Simulation summary

Within HSE06, Na3CrCl6 [P-31c] is found to have a size of the largest magnetic moment inside any chromium atomic sphere of 2.79 μB.
K4P3 [Cmcm, orthorhombic] was studied in r2SCAN+rVV10, where its C_abs/V of a small sphere in water (400–700 nm) equals 6.1 μm²/μm³ and its C_abs/V of a small sphere in water (700–1350 nm) equals 2.3 μm²/μm³.
Within r2SCAN, GaIn3Rh4 [P4/mmm, tetragonal] is found to have an EFG tensor eigenvalue Vzz for Ga of -0.97 ×10²¹ V/m², a (Vxx − Vyy)/Vzz at the Ga site of 0.00, a Ga quadrupolar coupling magnitude of 4.02 MHz and a max. NQR freq. (Ga) of 2.01 MHz.
Within r2SCAN, Mg3RuZn8 [P3m1] is found to have a spectral width of the hyperbolic regime of 0.00 eV and a mean interband ε″ (800–2500 nm) of 51.